Computed values

vdW-DF run on delta-tantalum mononitride (No. 225) finished: near-Fermi-level density of states (DOS, window half-width ≈ 0.2 eV) = 0.402 states/eV per atom, avg. Fermi velocity vF = 10.01 10⁵ m/s
DFT-PBE run on cubic perovskite SrNbO₃ (No. 221) (remark: doubtful) finished: near-Fermi-level density of states (DOS, window half-width ≈ 0.2 eV) = 0.237 states/eV per atom
LAK run on Ag₂Cu₃NiSn₂ (No. 38), ε_biax = +1% in the (001) plane finished: near-Fermi-level density of states (DOS, window half-width ≈ 0.2 eV) = 0.379 states/eV per atom
DFT-PBEsol run on Co₂Ni₂SiGe (No. 156) finished: near-Fermi-level density of states (DOS, window half-width ≈ 0.2 eV) = 0.750 states/eV per atom, spin polarisation in the vicinity of the Fermi level = -7.07 %, largest atomic spin magnetic moment = 0.090 Bohr magnetons